Relaxed structures from a DFT study of the reaction SiH3CH3* → CH3* + SiH3* on Ni/Si-terminated NiSi(111) precovered with 5.2 CH3 per nm²

They can include metastable forms and reference structures, such as a clean host or a free molecule. Learned potentials proposed many of the starting structures, and made any amorphous part.

A slab (C6H18Ni42Si48), relaxed in rev-vdW-DF2 with the first 51 atoms held:
114
Lattice="12.2077 0 0 -3.6401 9.4845 0 0 0 27.5" pbc="T T F"
Si 10.925 0.632 6
Si 5.643 3.794 6
Si 0.36 6.955 6
Ni 10.224 2.833 6.214
Ni 4.942 5.995 6.214
Ni -0.341 9.156 6.214
Si 5.426 0.475 6.349
Si 0.144 3.637 6.349
Si 7.069 6.798 6.349
Si 1.746 1.488 6.425
Si 8.671 4.65 6.425
Si 3.389 7.811 6.425
Ni 3.874 2.291 6.56
Ni -1.409 5.453 6.56
Ni 5.516 8.614 6.56
Si 8.455 1.331 6.774
Si 3.172 4.492 6.774
Si -2.11 7.654 6.774
Ni 6.365 2.25 7.511
Ni 1.083 5.412 7.511
Ni 8.008 8.573 7.511
Ni -0.119 1.743 7.78
Ni 6.806 4.905 7.78
Ni 1.523 8.066 7.78
Si 9.998 2.662 8.517
Si 4.716 5.824 8.517
Si -0.567 8.985 8.517
Ni 2.372 1.702 8.731
Ni 9.297 4.863 8.731
Ni 4.015 8.025 8.731
Si 6.102 0.357 8.942
Si 4.499 2.505 8.866
Si 0.82 3.518 8.942
Si -0.783 5.667 8.866
Si 7.745 6.68 8.942
Si 6.142 8.828 8.866
Ni 8.229 1.16 9.077
Ni 2.947 4.321 9.077
Ni -2.336 7.483 9.077
Si 0.603 0.2 9.291
Si 7.528 3.361 9.291
Si 2.246 6.522 9.291
Ni 10.721 1.119 10.028
Ni 5.438 4.28 10.028
Ni 0.156 7.441 10.028
Ni 4.236 0.612 10.296
Ni -1.046 3.773 10.296
Ni 5.879 6.934 10.296
Si 2.147 1.531 11.033
Si 9.072 4.692 11.033
Si 3.789 7.854 11.033
Ni 6.729 0.583 11.19
Ni 8.349 6.891 11.25
Ni 1.429 3.757 11.274
Si 8.863 1.355 11.448
Si 3.585 4.544 11.429
Si -0.122 5.564 11.393
Si -1.711 7.684 11.444
Ni 0.387 0 11.534
Si 5.169 2.389 11.464
Ni 7.313 3.165 11.54
Si 6.794 8.709 11.457
Ni 2.042 6.382 11.628
Si -0.309 2.218 11.75
Si 6.582 5.378 11.769
Si 1.346 8.572 11.752
Ni 9.72 3.107 12.709
Ni 4.462 6.337 12.659
Ni -0.815 9.418 12.719
Ni 3.279 2.598 12.821
Ni -1.995 5.788 12.822
Ni 4.918 8.965 12.872
Si 6.544 0.387 13.54
Si 1.224 3.387 13.638
Ni 0.463 5.606 13.556
Si 8.164 6.579 13.613
Ni 7.429 8.848 13.631
Ni 5.745 2.577 13.678
Si 0.91 0.258 13.834
Si 7.816 3.472 13.832
Ni -0.564 1.898 13.905
Ni 6.338 5.101 13.937
Ni 1.207 8.158 13.892
Si 4.179 4.369 13.991
Si 2.556 6.204 14.096
Si -0.988 7.412 14.138
Si 9.511 1.112 14.198
Si 4.177 0.981 14.299
Si -1.145 4.163 14.307
Si 5.829 7.359 14.318
C 2.356 7.222 15.741
H 1.564 8.029 15.753
C 8.938 1.247 16.033
C -1.467 7.54 15.999
H 3.278 7.703 16.082
H 7.994 0.706 16.196
C 3.843 1.176 16.166
C -1.435 4.192 16.189
H -2.4 7 16.208
C 5.708 7.247 16.222
H 2.769 1.36 16.332
H 8.783 2.289 16.342
H -1.597 8.584 16.312
H 9.758 4.541 16.436
H 4.403 2.049 16.532
H 5.139 6.358 16.536
H 1.994 6.498 16.49
H 10.913 3.187 16.613
H -0.662 7.097 16.608
H 6.733 7.151 16.611
H 9.722 0.81 16.672
H -0.706 4.864 16.662
H 5.257 8.14 16.676
H 4.143 0.297 16.755
